First-principles data

Within r2SCAN+rVV10 on rev-vdW-DF2 geometries, an ordered monolayer of the amine C6H7N (R-NH2 → RNH2*, R = phenyl) on clean Co(0001) (molecular coverage 4.76 nm⁻², 2 per periodic cell) (remark: not checked against measurements; uncertain by about 0.2 μB) is found to have a change in the ferromagnetic slab's spin moment on coating of -0.1 μB per molecule.